First-principles data

orthorhombic AgCs$_2$I$_5$ (Pmm2) / r2SCAN+rVV10 with independent particles and HSE06's gap, at long wavelengths / long-wave birefringence by independent particles: 1.742 / long-wave refractive index by independent particles: 2.61
HgNbO3 (I4122) / r2SCAN with independent particles and HSE06's gap, at long wavelengths / long-wave birefringence by independent particles: 0.176 / long-wave refractive index by independent particles: 2.37